r2SCAN on HSE06 geometries gives Fe on the Ge site in rutile GeO₂ [P4₂/mnm, no. 136] (charge 0, spin 1, about D2h symmetry, nucleus: O with 3 Ge at 1.87 to 1.91 Å, 3.35 Å from the atom with the most spin, mean of 4 alike) (remark: in a test radical the isotropic part was over 25% off the all-electron value) an isotropic ¹⁷O hyperfine coupling a of 0.07 MHz and an axial ¹⁷O hyperfine coupling b (A∥ = a + 2b) of -0.27 MHz.
rev-vdW-DF2 with HSE06 band edges gives K on the Zn site in MgZn₇Se₈ [F4̄3m, no. 216] (ordered alloy, 4b site with 4 Se nearest neighbors at an average distance of 2.47 Å, chemical potentials set to those of the pure elements) (remark: not converged with the cell's size; not checked against measurements) a formation energy with Fermi level in mid gap of 1.29 eV and a most stable charge with Fermi level in mid gap of -1 e.